DFT results

HSE06 ΔSCF on r²SCAN geometries gives an O atom (neighbours Zn at 1.88 Å (which has 3 O), Zn at 1.89 Å (4 O), Zn at 2.08 Å (4 O), In at 2.17 Å (5 O)) in low-density amorphous structure of InGaZnO4 at 5.24 grams per cubic centimetre (defect-free, quenched sample 1) (remark: not checked against measurements; a learned potential made the glass) an O 1s XPS binding energy shift vs. the mean over O atoms in the defect-free film of 0.37 eV.